Calculated properties

compound  space group  theory  V/N [Å3/atom]
Ti<sub>5</sub>Mo<sub>3</sub>  C2/m  DFT (r2SCAN)  16